DFT results

PBE+D3(BJ) predicts that Bi2Te3-type diindium tritelluride (No. 166) has a lattice constant a of 4.285 Å, a lattice constant c of 28.28 Å, a density of 6.784 g/cm³, a mean distance to the nearest neighbour of 2.951 Å and a mean spacing of the layers of 9.425 Å. Experiment gives it a = 4.27, c = 29.65 Å (tetradymite type, high-pressure phase). Experiment gives In2Te3 (cubic, F-43m) a density of 5.75 g/cm³ (298 K).

LDA predicts that Pt<sub>2</sub>S<sub>2</sub>SeTe (No. 8) has a lattice constant a of 11.41 Å, a lattice constant b of 3.719 Å, a lattice constant c of 6.439 Å, a density of 9.648 g/cm³, a mean distance to the nearest neighbour of 2.447 Å and a β of the conventional cell of 123.6 °.

LDA predicts that WTaS<sub>3</sub>Se (No. 156) has a density of states within about 0.4 eV of the Fermi level of 0.342 states/eV per atom.

PBE gives the (10-10) surface of Ni2Ge3 (P-3m1) (10.5 Å film) a density of states within about 0.2 eV of the Fermi level of 0.523 states/eV per atom.

PBE+D3(BJ) gives Cl at the S position (Cl<sub>S</sub>) (site 2 of 7) in Mo<sub>4</sub>S<sub>7</sub>Se (No. 8) (7.14% Cl substitution) a lattice constant a of 25.01 Å, a lattice constant b of 3.161 Å, a lattice constant c of 5.478 Å, a mean distance from the doped site to its 3 nearest neighbours of 2.489 Å and a change in volume per atom of -0.084 %.

PBE+D3(BJ) gives a neutral P self-interstitial (P<sub>i</sub>) in indium triphosphide (InP<sub>3</sub>) (No. 166) (supercell of 32 atoms) a density of states within about 0.4 eV of the Fermi level of 0.125 states/eV per atom.

MACE-MPA-0 (machine-learned potential) gives Cd2Ti3O8 (R-3m) a shear modulus (Hill average) of 46.89 GPa, a Young's modulus (Hill average) of 126.1 GPa, an elastic constant C11 of 251.0 GPa, an elastic constant C12 of 105.7 GPa, an elastic constant C13 of 87.03 GPa and an elastic constant C33 of 176.0 GPa.

PBEsol gives a neutral Si-on-Al antisite in LaAlSi (I41md) (30-atom cell, from the pure elements) a defect formation energy of 0.11 eV.